crystal; space group; case; method; remark; result
Fe2CoPt2Ni; P4mm; (110) slab, 3.7 Å film; DFT-PBEsol; -; work function 5.02 eV
wolframite-type GaTaO4; P2/c; Sc substituting for Ga, 1 in 4; DFT-r2SCAN; -; "lattice constant a 4.645 Å; lattice constant b 5.609 Å; lattice constant c 5.001 Å; mean distance from the doped site to its 6 nearest neighbours 2.087 Å; change in volume per atom 2.439 %"
Bi2MnNiO6; P21/c; antimony at the bismuth position (SbBi), 1 in 8; DFT-r2SCAN; -; substitution energy 0.40 eV
GeS2 (germanium disulphide); P42/nmc; platinum at the germanium position (PtGe), 1 in 8; MVS; doubtful; extinction coefficient at 193 nm 2.199
Ba2Sr3In5Sn; P-6m2; neutral antisite tin on the indium sublattice (SnIn) (10-fold site), 33-atom cell; DFT-r2SCAN; -; "mean outward shift of the defect site's first shell of neighbours 0.007 Å; largest shift of a host atom 0.052 Å"
Pd6SnSb2; P-62m; neutral palladium monovacancy (VPd) (12-fold site), 27-atom cell; DFT-HSE06; -; density of states within about 0.4 eV of the Fermi level 0.333 states/eV per atom
Ti2FeAl3; P63/mmc; (10-10) slab, 4.4 Å film; DFT-r2SCAN; doubtful; work function 4.09 eV
LaZnGa3; -; slab cut parallel to the (100) plane, about 9 Å thick, with Tl for the outermost Ga; AM05; -; theoretical band gap 0.00 eV
Ag4Al3; R3m; neutral antisite silver on the aluminum sublattice (AgAl) (site 2 of 3), 28-atom cell; DFT-HSE06; -; density of states within about 0.4 eV of the Fermi level 0.248 states/eV per atom
Ga3Al3P4As2; P-4m2; indium at the gallium position (InGa) (next to 4 As), 1 in 12; DFT-r2SCAN; -; "theoretical widest gap near the Fermi level 1.674 eV; theoretical gap between filled and empty levels 1.674 eV"
Y8C2Bi3Sb; Amm2; -; r2SCAN+SOC; doubtful: it includes the strain energy of another functional's geometry; energy of mixing from Y4CSb2 and Y4CBi2 in the I4/mmm structure 0.928 meV/atom
Sc8Bi3AsTe4; R-3m; chlorine at the tellurium position (ClTe) (site 1 of 2), 1 in 8; DFT-r2SCAN; -; density of states within about 0.4 eV of the Fermi level 0.543 states/eV per atom
NbW2MoS8; Imm2; neutral antisite molybdenum on the tungsten sublattice (MoW), 24-atom cell; optB88-vdW; -; density of states within about 0.4 eV of the Fermi level 0.297 states/eV per atom
MgIrZn; -; slab cut parallel to the (110) plane, about 9 Å thick; HISS+SOC; -; work function 4.37 eV
Ta2CrSe4Te2; P3m1; Bi substituting for Ta (site 1 of 2), 1 in 8; r2SCAN+rVV10; doubtful: the cells may be in different spin or electronic states, so their differences needn't come from the stated change; "density of states within about 0.4 eV of the Fermi level 0.460 states/eV per atom; spin polarisation near the Fermi level 18.32 %; net spin moment of the cell 10.52 μB"
InSiS3; P-31m; -; DFT-r2SCAN; -; mean electron effective mass 0.24 m_e
Mg3ScZn8; P3m1; neutral antisite magnesium on the zinc sublattice (MgZn) (site 2 of 4), 36-atom cell, from the pure elements; DFT (LDA); doubtful: it includes the strain energy of another functional's geometry; formation energy 0.46 eV
Sr2NiCu3Si2; P3m1; (11-20) slab, 10.2 Å film; DFT-r2SCAN; -; surface energy 1.12 J/m2
Li3H3N2; Pm; oxygen at the nitrogen position (ON) (4-fold site), 1 in 8; DFT-r2SCAN; -; "lattice constant a 3.773 Å; lattice constant b 3.402 Å; lattice constant c 5.299 Å; mean distance from the doped site to its 2 nearest neighbours 1.005 Å; change in volume per atom 6.215 %"
Ti5In2; C2/m; thallium at the indium position (TlIn), 1 in 8; DFT-HSE06; -; density of states within about 0.4 eV of the Fermi level 0.646 states/eV per atom
BaPd4Bi2; P42/mnm; neutral antisite palladium on the barium sublattice (PdBa), 28-atom cell; DFT-PBEsol; -; density of states within about 0.4 eV of the Fermi level 0.576 states/eV per atom
GaAlSe3; -; tin at the gallium position (SnGa) in a sheet, 1 in 6; DFT-r2SCAN; -; "net spin moment of the cell 1 μB; largest spin moment on one atom 0.176 μB"
In3Al6BC2; C2/m; -; vdW-DF2; doubtful: the reference from which the result counts may be unsound; formation energy -0.04 eV/atom
KTiPSe5; C2/m; (110) slab, 13.5 Å film; DFT-HSE06; -; theoretical band gap 1.83 eV
Mg3Y3Zn2Al; P-62m; (10-10) slab, 13.1 Å film; DFT-HSE06; -; density of states within about 0.2 eV of the Fermi level 0.644 states/eV per atom
CaLaAgSe3; P21/m; (010) surface, 8.3 Å film; DFT-HSE06; -; theoretical smallest direct gap 3.058 eV
ZrSeTe; P63mc; two-dimensional crystal, 1 layer; r2SCAN+D3(BJ); -; formation energy -1.22 eV/atom
HfCo2P2; P-3m1; neutral nitrogen interstitial defect (N(i)), 30-atom cell, from the pure elements; r2SCAN+rVV10; -; formation energy 1.14 eV
Fe7Ni3; C2/m; (100) slab, 12.6 Å film; DFT-r2SCAN; -; work function 4.18 eV
Rb2KNbO4; I-42m; neutral Rb-on-K antisite, 32-atom cell, from the pure elements; DFT-r2SCAN; -; formation energy 0.05 eV
Te4As3PS2; Cm; -; DFT (LDA); -; volume 23.6 Å³/atom
Cd2Zn4S3Se3; P3m1; neutral native zinc interstitial (Zn(i)), 48-atom cell; DFT-HSE06; doubtful; net spin moment of the cell 0.000 μB